In the lab, unstrained FeB (Pnma) shows a saturation moment per atom of 0.56 μB (extrapolated to 0 K).
Task: estimate the GGA-PBEsol result for FeB (Cmcm) (+1.2% biaxial strain in the (001) plane).
Answer: net magnetic moment μ 0.61 μB/atom